Simulation summary

According to r2SCAN, AsCeNaO₅ in C2/c has a nearest-neighbour As–O distance of 1.69 angstrom, a nearest-neighbour Ce–O distance of 2.11 angstrom and a nearest-neighbour Na–O distance of 2.32 angstrom.
According to r2SCAN, CdCeCo in Cmcm has a mean Bader atomic volume of cerium of 20.1 Å³, a mean Bader atomic volume of cobalt of 16.0 Å³ and a mean Bader atomic volume of cadmium of 23.4 Å³.
According to r²SCAN+rVV10, RbAuUTeSe2 in Cmcm has an energy offset ΔE to the next same-spin valence band of 0.09 eV.
At the r2SCAN level, GaSnSr in P3m1 shows an interband ε_2 at 3 eV of 15 and an interband ε_2 at 5 eV of 6.1.
According to r2SCAN, Cm₂(CN₂)₃ in C2/m has an average volume per atom of 13.8 Å³ per atom.
According to r²SCAN shifted to the HSE06 gap, AuLaMgP₂ in P3m1 has a long-wavelength refractive index of 3.57, an ε_inf of 12.7, an index of refraction n for 589 nm light of 4.80, an optical birefringence (λ → ∞) of 0.086, a Δn at 589 nm of 0.665 and a direct optical absorption onset E_onset at 1 μm⁻¹ of 1.52 eV.
At the r²SCAN shifted to the HSE06 gap level, Ga₃KRb in I4/mmm shows a theoretical optical absorption onset relative to E_g of 0.28 eV, a direct optical absorption onset E_onset at 10 μm⁻¹ of 1.30 eV, an α at 589 nm (direct transitions only) of 61 per μm and an ideal solar cell efficiency η (thickness L = 0.5 μm, direct absorption) of 14.4 %.
At the r²SCAN+rVV10 level, Cl₈HgTcTl₂ in P-1 shows a distance to the convex hull of 41 meV atom⁻¹, an energy of cohesion of 2.98 eV per atom, a crystal density of 4.84 g/cm^3 and an energy of formation including the spin-orbit interaction of -1.066 eV per atom.
According to r²SCAN+rVV10, AuIr₂Te₃Y₆ in C2/m has a N(E_F) including spin-orbit coupling of 0.43 per eV per atom.
According to r2SCAN, W2Mn3Co in R-3m has an interband ε_2 at 3 eV of 25 and an interband ε_2 at 5 eV of 13.
According to r²SCAN+rVV10 shifted to the HSE06 gap, Cu₂PuRa₂Se₅ in C2/m has a refractive index at 589 nm for light polarized nearly perpendicular to the ab plane of 2.42, a n (λ = 589 nm, E at 34° to a) of 2.68 and a refractive index at 589 nm for light polarized at 34° to b of 2.78.
According to r2SCAN, PdY₂ in Pnma has a CIELAB lightness L* of 76, an a* value of 0.00, a CIELAB b* (+ yellow, − blue) of 12 and a C*_ab of 12.
According to r2SCAN, La5Ir2Ag2 in Cmce has a La 5d partial density of states at the Fermi level per eV per La atom of 1.28, a La 4f partial density of states at the Fermi level per eV per La atom of 0.12, an Ir 5d partial density of states at the Fermi level per eV per Ir atom of 0.24 and an Ag 4d partial density of states at the Fermi level per eV per Ag atom of 0.060.
According to r²SCAN+SOC, CaO₉Ti₄ in P4/n has a valence-band spin splitting of 0.00 meV, a VB spin-splitting coefficient α of 0.00 eV Å, a conduction-band spin splitting Δ_c of 0.00 meV and a conduction-band spin-splitting constant α of 0.00 eV Å.
According to r²SCAN+U, CeMn₂O₈U in I-4 has an in-plane (ab) electron effective mass of 3.4 m_e and a c-axis electron effective mass of 19 m_e.
At the r2SCAN level, Ca₂GaIrO₆ in P2₁/c shows an average net Bader charge per Ca atom of 1.60 e, an average net Bader charge per Ga atom of 2.03 e, an average net Bader charge per Ir atom of 2.01 e and an average net Bader charge per O atom of -1.21 e.
At the r²SCAN+rVV10 level, GaPdSr₂ in R3m shows a number of electrons in occupied 4d states per Pd atom of 9.5, a DOS-weighted average of E − E_F over occupied Pd 4d states of -3.20 eV, a number of electrons in occupied 4s states per Ga atom of 1.5, a DOS-weighted average of E − E_F over occupied Ga 4s states of -6.20 eV, a number of electrons in occupied 4p states per Ga atom of 2.7 and a DOS-weighted average of E − E_F over occupied Ga 4p states of -1.97 eV.
According to r²SCAN+U, CuF₆FrNi in Imma has a mean Bader atomic volume of francium of 38.8 Å³, a mean Bader atomic volume of copper of 7.1 Å³, a mean Bader atomic volume of nickel of 8.3 Å³ and a mean Bader atomic volume of fluorine of 13.3 Å³.
At the r2SCAN level, Al₂Ca₅P₆ in Pbam shows an incompressibility of 63 GPa.
According to r2SCAN, Y3Mg3Rh2Ir in P-62m has a mean Bader atomic volume of yttrium of 16.5 Å³, a mean Bader atomic volume of magnesium of 6.9 Å³, a mean Bader atomic volume of rhodium of 36.1 Å³ and a mean Bader atomic volume of iridium of 42.7 Å³.
According to r2SCAN, CoGeNb in Pnma has a stiffness matrix element C11 of 312 GPa, a stiffness matrix element C12 of 128 GPa, a stiffness matrix element C13 of 113 GPa, a stiffness matrix element C22 of 280 GPa, a stiffness matrix element C23 of 148 GPa and a stiffness matrix element C33 of 338 GPa.
At the r2SCAN level, Ba₄CuPt₃ in Pmm2 shows an average interband contribution to Im(ε) in the 800–2500 nm range of 13.
At the r2SCAN level, FeMg₁₄Sn in P-6m2 shows a Fe-site μ_spin magnitude (incl. SOC) of 3.15 μB and a net spin moment with SOC of 2.32 μB per formula unit.
According to r2SCAN, AuHgMg₂Sc₂Zn₂ in P-4m2 has an interband ε_2 at 3 eV of 20 and an interband ε_2 at 5 eV of 6.3.